DFT results

Formula & Space group & Method & Electron effective mass [electron masses] \\
\hline
RbAuF2 & P63/mmc & r²SCAN & 1.10 \\
AmK$_{2}$P$_{4}$O$_{12}$ & I$\bar{4}$, no. 82 & r²SCAN & 0.52 \\